Computed values

P at the Σ7 (321)[-111] symmetric tilt grain boundary in fcc Rh, interstitial, 1.23 solute atoms per nm²; r2SCAN + Landauer transport (remark: this method missed its lab check on pure metals' clean boundaries; may not be converged); solute-induced increase in specific grain boundary resistance: -0.018 fΩ m²; Sharvin-corrected specific resistance: 0.485 fΩ m²; electron reflection coefficient R (mean): 52.9 %; area-normalised Landauer conductance, G/A: 1.089 ×10¹⁵ S/m²
loss of neutral CO from Rh(CO)4⁻ to form Rh(CO)3⁻ in the gas phase; ωB97M-V//ωB97X-D3(BJ) (remark: not checked against measurements); reaction energy for dissociation at 0 K: 1.23 eV
RhH(PF3)4/SiH3N(CH3)2 thermal ALD process for RhSi on Si-terminated RhSi(011) (MnP type, b < a < c setting), doses: 10 Pa for 2 s then 100 Pa for 10 s, with 5 s purges; a mean-field microkinetic model on RPBE//rev-vdW-DF2 (worse than guessing on published processes) (remark: this model missed its lab check; growth from the precursor alone may be false; saturation is unsure, as dense layers rebuild the surface; no growth of RhSi; that may be false, as this functional puts deposition too far uphill); net Rh GPC at 400 °C: 0.00 atoms/nm²; net Si GPC at 400 °C: 0.00 atoms/nm²
cleavage of the N,N'-dimethylacetamidinate ligand from adsorbed AlH2(Me-amd) on Al/Ni-terminated NiAl(110) (both fragments remaining adsorbed), Me-amd: N,N'-dimethylacetamidinate; RPBE//rev-vdW-DF2 (remark: this method puts whole depositions too far uphill); energy of reaction with all species adsorbed separately: 1.04 eV